Simulation summary

| compound | space group | method | remark | result |
|---|---|---|---|---|
| Cu4Ag2GaSn | Amm2 | r²SCAN | doubtful: the result may have an error that comes from the set-up or the analysis | average distance d_avg from Cu to the 12 nearest atoms 2.778 Å; average distance d_avg from Ag to the 12 nearest atoms 2.824 Å |
| FeCu5PtNi | Amm2, no. 38 | r²SCAN | - | average distance d_avg from Cu to the 12 nearest atoms 2.576 Å |